Simulation summary

Task: estimate the learned potential, on a structure that it relaxed and DFT didn't result for the (111) surface of MgPdAs (F-43m).
Answer: ΔE_ads of C* (MLFF energy, MLFF-optimised geometry) 3.52 eV, CH3 adsorption energy from relaxation with a machine-learned potential 0.10 eV and difference in adsorption energies (C minus CH3) from geometry optimisation with a machine-learned force field 3.43 eV

Q: What does r2SCAN meta-GGA give for CaNbN2 (R-3m)?
A: The magnetization M is 0.0 μB per atom.

Q: What does r2SCAN meta-GGA give for Y2ScAlO6 (P21/c)?
A: The theoretical Eg (direct) is 5.25 eV.

Task: estimate the B3LYP-D3(BJ) result for HF with TFA additive at 120 °C, 15000 Pa (remark: the pressure is the additive's, beside 1,000 Pa of HF).
Answer: nitride-surface TS energy for the helper-assisted pathway -0.45 eV

Q: What does DFT (PBE) give for tetragonal Sc2Os (I4/mmm)?
A: The enthalpy of formation is -0.4 eV atom⁻¹.

Q: What does r2SCAN meta-GGA give for tetragonal Ba3Tb8HgPd4O20 (I4/m) (remark: 4f moments left out)?
A: The magnetization M is 0.0 μB per atom.

Q: What does r2SCAN meta-GGA give for trigonal Gd2CuAuPb2 (P3m1)?
A: The enthalpy of formation is -0.6 eV atom⁻¹.

Q: What does the free ion's multiplets give for rhombohedral holmium oxyfluoride?
A: The 300 K effective moment of the f-block ion in the free-ion limit is 10.5 μB.